Simulation summary

Cu$_{3}$TaTe$_{4}$ (copper tantalum telluride) (space group P-43m, #215) | DD-r²SCANH with spin-orbit coupling | DD-r²SCANH direct–fundamental gap difference E$_{g}$,dir − E$_{g}$: 0.63 eV
K$_{4}$TiSe$_{4}$ (space group I-4, #82) | PBE | net magnetization: 0.00 μ_B/atom
MgAl$_{2}$ZrN$_{4}$ (space group R-3m, #166) | HSE06 | theoretical direct band gap: 3.09 eV
Cs$_{2}$Zn$_{3}$O$_{4}$ (space group C2/c, #15) | HSE06 | V/N: 16.8 Å^3/atom
SrCuN (space group I4/mmm, #139) | HSE06 | theoretical direct band gap: 1.08 eV | volumetric mass density: 4.94 g/cm³ | energy relative to competing phases: 8 meV atom⁻¹
Ti$_{2}$FeCo$_{2}$Sb$_{2}$ (space group P-4m2, #115) | r²SCAN+rVV10 | maximum on-site magnetic moment: 1.98 Bohr magnetons | magnetization: 0.25 T | absolute spin polarisation at the Fermi level: 36 % | energy advantage of parallel spin alignment over the best alternative arrangement: 12 meV per magnetic atom
LiSbS$_{2}$ (space group Pna2$_{1}$, #33) | HSE06 | theoretical direct band gap: 1.00 eV
PdGeS (space group P2$_{1}$3, #198) | r²SCAN+rVV10 | shear modulus of elasticity: 66 GPa | Young's modulus of elasticity: 168 GPa
CaMgSi (calcium magnesium silicide) (space group Pnma, #62) | LAK | volumetric mass density: 1.96 g/cm³ | energy relative to competing phases: 137 meV atom⁻¹
Li$_{2}$BaSrBi$_{2}$ (space group P-3m1, #164) | r2SCAN | enthalpy of formation: -1.02 eV/atom
KTh$_{2}$Se$_{6}$ (space group Immm, #71) | r²SCAN+rVV10 | theoretical energy gap: 0.00 eV
RhPd$_{3}$Cu$_{4}$ (space group Im-3m, #229) | r2SCAN | net magnetization: 0.15 μ_B/atom